{"compound": "a shorted capacitor of polar (Pca21) Hf0.5Zr0.5O2 (001) between Rh(111) electrodes", "system": "8 cation planes thick, ordered alloy, fcc Rh strained to fit the film, abrupt single-domain model, polarization counted from cubic fluorite, at the interface that the polarization points toward", "method": "r2SCAN+rVV10", "remark": "not checked against measurements; the electrode is strained by up to 5.4%", "number of contacts from film Hf to electrode Rh, normalized by interface area [per nm²]": 15.1, "shortest contact distance between film Hf and electrode Rh atoms [Å]": 2.71, "average Hf(film)–Rh(electrode) contact distance [Å]": 3.09}